With DFT (r2SCAN), we obtain for an In atom (bonded to 6 O; 3.92 Å from the defect) at an O vacancy holding one H (charge +1; as H on metal; the missing O was bonded to 1 In and 2 Ga; nearest metals Ga at 1.9 Å, Ga at 2.1 Å, In at 2.3 Å, Zn at 2.8 Å and Zn at 3.1 Å) in amorphous InGaZnO4 (remark: such values missed their lab check, which had only other elements; a learned potential made the glass; includes a lasting rearrangement of the glass; the sign means little, as η is near 1) a quadrupole coupling C_Q of ¹¹⁵In of -125 MHz and a field-gradient asymmetry η of 0.91.